Computed values

Compound; Symmetry; Case; Theory; Result
Rh2Pd3; -; (0001) film, about 11 Å thick ({111} on the underlying cubic axes); LDA; density of states within about 0.2 eV of the Fermi level 2.303 states/eV per atom
Al₂AgBa; C2/m, no. 12; -; PBEsol; volume 25.9 Å³/atom
Al₂CuAgTe₄; I4̄2m, no. 121; -; PBEsol; elastic Debye temperature 213.6 K
6H-barium titanium oxide; -; Cr_{Ti} center (site 1 of 2), 1 in 6; r2SCAN; "lattice constant a 5.711 Å; lattice constant c 13.91 Å; mean distance from the doped site to its 6 nearest neighbours 1.956 Å; change in volume per atom -1.121 %"
ScSe₂; -; Zr_{Sc} center in a sheet, 1 in 12; HSE06; "theoretical widest gap near the Fermi level 1.441 eV; theoretical gap between filled and empty levels 1.441 eV; net spin moment of the cell 1 μB; largest spin moment on one atom 0.366 μB"
cryolite-type sodium hexafluorovanadate(III); -; -; PBEsol+DMFT; "largest lasting moment of a d shell in the paramagnet 1.963 μB; largest instantaneous moment of a d shell 2.081 μB"
Zn₂Mg₂Sr(100) slab; I4/mmm, no. 139; 13.3 Å film; PBEsol; surface energy 0.81 J/m2
W₈V(100) slab; I4/mmm, no. 139; 9.4 Å film; r2SCAN+rVV10; surface energy 4.69 J/m2